Calculations on substitutional magnesium on the gallium site adjacent to substitutional magnesium on the gallium site in β-gallium sesquioxide (charge 0, spin 1, on the Ga site with 4 O at a mean 1.84 Å and the Ga site with 6 O at a mean 2.00 Å, about C1 symmetry, nucleus: O with 3 Ga at 1.86 to 2.00 Å, 2.48 Å from the atom with the most spin) with r2SCAN on HSE06 geometries yield a ¹⁷O NQCC of 2.39 MHz and a spin density integrated over the atom's Voronoi cell of 0.178 electrons. With HSE06 on r2SCAN geometries, we obtain for a Ga atom (bonded to 5 O at 1.87 to 2.18 Å) in amorphous Ga-Zn-O with Ga:Zn = 5:1 (defect-free, quenched sample 4) (remark: such values missed their lab check; a learned potential made the glass) a nuclear quadrupole coupling constant C_Q of ⁷¹Ga of 22.7 MHz. With transition-state theory on r2SCAN+rVV10, we obtain for the etch step (*N)GeF3 + HF(g) → *NH + GeF4(g) (HF breaking the last Ge-N back bond; once the site has reacted with 2 HF; Ge in place of the reacting Si atom; the site also has a dative bond to *NH; the site also has a dative bond to *NH2) on β-Si3N4(0001) with a mixed termination of 6.0 NH2 nm⁻² and 6.0 NH nm⁻² (1.50 nm² cell) (remark: this method missed its lab check on barriers; a higher saddle may lie on the way; other bonds change too; the reference surface relaxed to a lower form) a log₁₀ of the barrier-crossing rate (s⁻¹ per free site) from the gas phase at 250 °C and 1 Torr of -4.6, a log₁₀ of the barrier-crossing rate (s⁻¹ per free site) from the gas phase at 600 °C and 1 Torr of -1.2, a log10 of the rate constant in s⁻¹ for reaction from the adsorbed state at 25 °C of -13.1, a log10 of the rate constant in s⁻¹ for reaction from the adsorbed state at 250 °C of -1.5 and a log10 of the rate constant in s⁻¹ for reaction from the adsorbed state at 600 °C of 4.7. Calculations on a C atom (bonded to H, 2 C and Ru, and to Mo of the surface) of intact adsorbed RuCp2 on pristine molybdenum (110) substrate (coverage 0.89 per nm²) with PBEsol ΔSCF on r2SCAN+rVV10 geometries (remark: not checked against measurements; partly dissociated, with a bond stretched by over 18%) yield a work-function-corrected C 1s BE shift (adsorbate-free surface Φ added) relative to C bonded to H, 2 C and Ru in gas-phase Ru(C5H5)2 of -0.93 eV. Calculations on ZB ZnS containing 41.7% cadmium (cation basis) (stress-free, one quasi-random Zn28Cd20S48 cell) with DFT (LDA) (remark: not checked against measurements) yield a lattice parameter a of 5.484 Å. With r2SCAN on HSE06 geometries, we obtain for Hf on Al's site next to a vacancy of N in wurtzite AlN (P63mc) (charge -1, spin 1/2, about C1 symmetry, nucleus: Al with 4 N at 1.87 to 1.90 Å, 3.32 Å from the atom with the most spin) (remark: the isotropic part lacks core polarization) an isotropic component of the aluminum-27 hyperfine interaction of 8.82 MHz and a ²⁷Al anisotropic hyperfine constant b (A∥ = a + 2b) of 0.66 MHz. With HSE06 on r2SCAN geometries, we obtain for an In atom (neighbours O at 2.13, 2.18, 2.20 and 2.33 Å; nearest metal Zn at 3.07 Å; 2.33 Å from the defect) with the most spin in its sphere at an O vacancy with one H 2.5 Å away (charge 0; as H on metal; the missing O was bonded to 2 In and 2 Zn; the metals nearest to the vacant site are In at 2.3 Å, Zn at 2.4 Å, Zn at 2.4 Å, In at 2.8 Å and Zn at 2.9 Å) in InGaZnO4 in the amorphous state (remark: a learned potential made the glass; it may ionize in a larger cell; this form is never the stable one in HSE06) a s-channel spin population in the atom's projector augmented-wave sphere of 0.203 electrons, an on-site p spin magnetisation within the PAW radius of 0.025 electrons and a d spin density integrated over the atom's PAW sphere of 0.009 electrons. Calculations on the band of the O-H stretch of OH bonded to Hf and Si (one mode per cell) at the reacting site after the step O-H* + HfCp(NMe2)3 → O-Hf(NMe2)3* + CpH on low-cristobalite SiO2(101) (single-silanol coverage: 4.9 nm⁻²) (1.6 nm² cell) with DFT-PBEsol (remark: such values missed their lab check in r2SCAN+rVV10; the product may have lower forms) yield a harmonic normal-mode frequency of 3608 cm-1. Calculations on Tc on Al's site in alpha-Al2O3 (R-3c) (charge +1, spin 3/2, about C3 symmetry, nucleus: Al with 6 O at 1.82 to 2.01 Å, 2.86 Å from the atom with the most spin, mean of 3 alike) with PBEsol on HSE06 geometries yield a ²⁷Al CQ of -2.48 MHz and a spin density integrated over the atom's Voronoi cell of 0.005 electrons. Calculations on substitutional lithium on the zinc site adjacent to substitutional lithium on the zinc site in zincite (zinc monoxide) (charge -1, spin 1/2, about C1 symmetry, nucleus: Zn with 4 O at 1.94 to 1.99 Å, 1.99 Å from the atom with the most spin) with DD-PBE0 on HSE06 geometries (remark: the isotropic part lacks core polarization) yield an a_iso(⁶⁷Zn) of -19.3 MHz and a Zn-67 anisotropic HFCC A_dip (A∥ = A_iso + 2A_dip) of 2.29 MHz. With DFT-r2SCAN, we obtain for substitutional sulfur on the arsenic site adjacent to a gallium antisite on the arsenic site in zinc-blende gallium monoarsenide (F-43m) (charge 0, Cs symmetry, atom: the defect's S, with 4 Ga as neighbours) (remark: a nearby empty level may soften the modes too much) a single-atom spring constant k_max along the stiffest direction with all other atoms clamped of 7.58 eV/Å², a second-largest eigenvalue of the single-atom Hessian (all other atoms frozen) of 6.63 eV/Å² and a smallest eigenvalue of the on-site force-constant matrix with all other atoms held fixed of 5.77 eV/Å². With HISS, we obtain for N on O's site with added H near the interface of amorphous HfO2 on amorphous In2O3 (2.3 Å into the amorphous In2O3 from interface 1) (remark: one site in one model; a metastable level in HSE06; the glass itself may hold the carrier; the passivant doesn't stay bonded at the defect; includes a wider rearrangement of the stack; its depth differs with its charge; the same calculation in HSE06 missed its lab check) an E(+6/+5) − EV, with EV of amorphous In2O3 of 2.84 eV and an E(+2/+1) − EV, with EV of amorphous In2O3 of 1.98 eV. With r2SCAN+rVV10 + harmonic transition-state theory on rescaled r2SCAN geometries and vibrations, we obtain for I_i migration in RhSi (rhodium monosilicide) (Pnma) (at rest I takes a site of Si and pushes that atom out, in the fastest direction, along [010]) (remark: not checked against measurements; the lowest interstitial has a host atom off its site, which may take a high barrier to reach; the small cell strains the interstitial, raising its energy; the small cell strains the saddle, raising its energy; one saddle of the network is mostly a move of host atoms, with an assumed prefactor; a lower path may have been missed; most of the impurity would be trapped at vacancies, so a measured diffusivity would be lower) a log10 of the diffusion coefficient in m²/s at 100 °C of -46.8, a log10 of the diffusion coefficient in m²/s at 400 °C of -29.1, a log10 of the diffusion coefficient in m²/s at 800 °C of -21.0, an effective activation energy of diffusivity, −kB d(ln D)/d(1/T), at 400 °C of 2.93 eV and a common logarithm of the diffusion frequency factor D₀ in m²/s at 400 °C of -7.2. With DFT-r2SCAN, we obtain for K on In's site in zinc-blende InP (F-43m) (charge -2, K relaxed off the site) an interatomic distance from K to each of its 3 nearest P among the neighbours of K and of its original site of 2.95 Å, a longitudinal force constant between K and each of the 3 nearest P atoms neighboring it or its starting site of 2.8 eV/Å², a d(K–P) for the 4th closest P atom among the neighbours of K and of its initial site of 3.00 Å and a longitudinal spring constant between potassium and its 4th nearest phosphorus atom among the neighbors of its relaxed and initial positions of 2.7 eV/Å². Calculations on an O atom (bonded to 3 In; 3.11 Å from the defect) at an O vacancy holding two H (charge +2; as one H on metal and a hydroxyl; the missing O was bonded to 2 In and 1 Ga; nearest metals Ga at 1.8 Å, In at 2.3 Å, In at 2.4 Å, Zn at 3.4 Å and Zn at 3.7 Å) in amorphous indium gallium zinc oxide with an atomic ratio of In:Ga:Zn = 5:1:6 with DFT-r2SCAN (remark: such values missed their lab check; a learned potential made the glass) yield a ¹⁷O C_Q of 5.38 MHz and an EFG asymmetry parameter η of 0.24. Calculations on a hydrogen interstitial adjacent to substitutional boron on the carbon site in 4H-carborundum (on the quasi-cubic site of C, net spin 1 μB at charge -1 and 0 μB at charge -2) with HISS (remark: one charge is never the lowest (negative U); the pair isn't bound at some charges; from an extrapolated curve; such values missed their lab check) yield a ΔE_rel at q = -2, initial geometry q = -1 of 1.96 eV. With RPBE at r2SCAN's lattice, we obtain for Si on Hf's site next to a vacancy of O in HfO2 (Pca21) (charge +2, at a 3-fold site of O, C1 symmetry) (remark: the structure may be metastable in r2SCAN) a mean separation of the defect's silicon atom from 4 neighbouring oxygen atoms of 1.698 Å. Calculations on an ordered monolayer of the phosphonic acid C2H7O3P (R-PO(OH)2 → RPO3H* + ½ H2, R = ethyl) on pristine (111) facet of Au (3.92 molecules per nm², 2 per cell) with rev-vdW-DF2 (remark: this kind of calculation missed its lab check; without the herringbone reconstruction) yield a molecular layer thickness, taken as the vertical distance from the uncoated surface's top atom to the layer's top atom, H not counted of 4.9 Å. With r2SCAN+rVV10, we obtain for the reaction Ga(CH3)3(g) → Ga(CH3)2* + CH3* (dissociative adsorption; Ga(CH3)2 goes to the Ge rest atom and CH3 to the Ge adatom) at an adatom and the nearest rest atom (bare Ge and bare Ge) on clean adatom-covered Ge(111)-(2×2) surface (1.66 nm² cell) a transition-state interatomic distance of the Ga–Ge bond made in the reaction of 2.56 Å, a transition-state interatomic distance of the C–Ge bond made in the reaction of 2.42 Å, a d(Ga–C) at the TS (bond cleaved) of 2.21 Å and a lower limit of the transition-state imaginary frequency of 350 cm-1. Calculations on a dangling bond on a Ga atom bonded to three N, with Cl added, near the interface of Si3N4 on the polar orientations of Al0.25Ga0.75N (0.6 Å into the Al0.25Ga0.75N from interface 1, the metal face, (0001), of Al0.25Ga0.75N against Si3N4) with HISS (remark: one site in one model; the defect moves or rebonds away from this site; the site was built around H, so may be tight; a lower structure may be missing; the passivant also bonds to other atoms; not checked against measurements) yield a binding energy with respect to free atomic chlorine for a Fermi level at the Al0.25Ga0.75N conduction-band edge (positive means favourable) of 1.93 eV. With DFT-r2SCAN, we obtain for GeTe (germanium(II) telluride) (R3m) (polar rhombohedral structure, in compression along [0001], other stresses relaxed) (remark: past the first instability in r2SCAN) a bond distance r_Ge–Te (bond stretched most by the load, compressive strain 8%) of 2.849 Å, a bond distance r_Ge–Te (bond stretched most by the load, compressive strain 10%) of 2.861 Å, a bond distance r_Ge–Te (bond stretched most by the load, compressive strain 12%) of 2.878 Å, a bond distance r_Ge–Te (bond stretched most by the load, compressive strain 14%) of 2.920 Å, a bond distance r_Ge–Te (bond stretched most by the load, compressive strain 16%) of 2.949 Å and a bond distance r_Ge–Te (bond stretched most by the load, compressive strain 18%) of 2.955 Å. With DFT-HSE06, we obtain for an N-vacancy–2H complex near the interface of an Al2O3 overlayer on GaN(0001) (1.5 Å into the GaN from interface 1, the Ga face, (0001), of GaN against Al2O3) (remark: one site in one model; this method missed its lab check) an isotropic hyperfine coupling constant A_iso of the 69Ga nucleus with the most spin density, charge state +2 of 1485.3 MHz. With DFT-r2SCAN, we obtain for a beryllium interstitial adjacent to substitutional scandium on the gallium site in wurtzite gallium mononitride (charge +2, atom: N with 1 Be at 1.63 Å, 3 Ga at 2.02 to 2.03 Å and 1 Sc at 2.16 Å, 1.6 Å from the defect) a N Bader charge q (ground state) of -1.90 e and a change in N Bader charge relative to the perfect crystal of -0.29 e. Calculations on substitutional zirconium on an ruthenium site in a-Ru72B28 (mean over sites) with DFT-r2SCAN (remark: this method missed its lab check; a learned potential made the glass; some hops don't start from their lowest state; only 1 site gave a value; sites were chosen for an easy hop of the host's atom) yield an activation energy of the vacancy hop relative to that of Ru itself (difference in barriers minus vacancy binding) of -1.73 eV.